DFT results

crystal & space group & system & method & remark & result & measured \\
\hline
Zr4NbN5 & I4/mmm, no. 139 & - & MACE-MPA-0 (machine-learned potential) & - & softest optical mode frequency at q = 0 (negative if unstable) 80.06 cm-1 & - \\
CuPt-ordered InGaSb2 & R3m, no. 160 & under biaxial strain of -1.6% in the (0001) plane & PBE & - & softest optical mode frequency at q = 0 (negative if unstable) 35.40 cm-1 & - \\
ZB GaAs & - & [110] axis strained by +3%, remaining dimensions unchanged & GFN1-xTB (tight binding) & - & softest optical mode frequency at q = 0 (negative if unstable) 194.3 cm-1 & - \\
In2AlP2As & P3m1, no. 156 & - & GFN1-xTB (tight binding) & - & softest optical mode frequency at q = 0 (negative if unstable) 24.39 cm-1 & - \\
zinc-blende GeC & F-43m & -2.25% biaxial strain in the (110) plane, other dimensions held & PBEsol & - & softest optical mode frequency at q = 0 (negative if unstable) 685.1 cm-1; orientationally averaged electronic relative permittivity ε_r,∞ 7.681; directionally averaged long-wavelength refractive index 2.772 & - \\
Y2ScAlO6 & P-6m2, no. 187 & +1% equibiaxial strain in (0001), other strain components zero & MACE-MPA-0 (machine-learned potential) & - & softest optical mode frequency at q = 0 (negative if unstable) 99.69 cm-1 & - \\
WMoTe4 & P-6m2 & - & r2SCAN+rVV10 & - & softest optical mode frequency at q = 0 (negative if unstable) 22.39 cm-1 & - \\
Ta3Mo & P4/mmm & -2.25% biaxial strain in the (001) plane, other dimensions held & EAM (force field) & - & softest optical mode frequency at q = 0 (negative if unstable) 80.85 cm-1 & - \\
purple plague (AuAl2) & Fm-3m & +1% uniaxial strain along [111] & PBEsol & - & softest optical mode frequency at q = 0 (negative if unstable) 224.0 cm-1 & - \\
LiPbH3 & Pm-3m, no. 221 & - & PBE & - & softest optical mode frequency at q = 0 (negative if unstable) -367.6 cm-1 & - \\
CSi3 & P3m1, no. 156 & - & PBE & - & softest optical mode frequency at q = 0 (negative if unstable) 136.0 cm-1 & - \\
Cu4ClI3 & Cm, no. 8 & - & PBEsol & - & softest optical mode frequency at q = 0 (negative if unstable) 30.44 cm-1 & - \\
marcasite-type RuAs2 & - & uniaxially strained by -1.5% along [010] & PBE & - & softest optical mode frequency at q = 0 (negative if unstable) 124.4 cm-1 & - \\
GdC2 & I4/mmm, no. 139 & - & PBEsol & not the ground state & softest optical mode frequency at q = 0 (negative if unstable) 313.2 cm-1 & - \\
wurtzite AlN & - & uniaxially strained by +0.75% along [11-20] & PBEsol & - & softest optical mode frequency at q = 0 (negative if unstable) 235.4 cm-1; orientationally averaged electronic relative permittivity ε_r,∞ 4.571 & unstrained AlN (P63mc): electronic permittivity 4.6 \\
CdCN2 & R-3m & - & optB88-vdW & - & softest optical mode frequency at q = 0 (negative if unstable) 203.2 cm-1 & - \\
In4Sb3P & P-43m, no. 215 & [110] axis strained by +1.5%, remaining dimensions unchanged & LDA & - & softest optical mode frequency at q = 0 (negative if unstable) 42.68 cm-1 & - \\
Zr2S3Se & P3m1, no. 156 & - & PBE+D3(BJ) & - & softest optical mode frequency at q = 0 (negative if unstable) 31.61 cm-1 & - \\
w-BN & P63mc, no. 186 & +1.6% equibiaxial strain in (11-20), other strain components zero & PBEsol & - & softest optical mode frequency at q = 0 (negative if unstable) 464.3 cm-1; orientationally averaged electronic relative permittivity ε_r,∞ 4.683; directionally averaged long-wavelength refractive index 2.164 & unstrained BN (phase not stated): electronic permittivity 4.5 (optical dielectric constant); unstrained BN (zincblende, F-43m): refractive index 2.117 (nominally at 540-590 nm) \\
2H-WSe2 & P63/mmc, no. 194 & under biaxial strain of -1% in the (0001) plane & optB88-vdW & - & softest optical mode frequency at q = 0 (negative if unstable) 21.40 cm-1 & - \\
YIn2N3 & P-3m1, no. 164 & - & PET-MAD-S 1.6 (machine-learned potential) & - & softest optical mode frequency at q = 0 (negative if unstable) 104.0 cm-1 & - \\
InAl3P2As2 & Pmm2, no. 25 & under biaxial strain of +1.5% in the (010) plane & PBEsol & - & softest optical mode frequency at q = 0 (negative if unstable) 61.71 cm-1 & - \\
CaCdBiF & P4/nmm, no. 129 & - & PET-MAD-S 1.6 (machine-learned potential) & - & softest optical mode frequency at q = 0 (negative if unstable) 55.34 cm-1 & - \\
AlCu & P4/mmm, no. 123 & under biaxial strain of -1% in the (110) plane & r2SCAN & - & softest optical mode frequency at q = 0 (negative if unstable) 247.4 cm-1 & - \\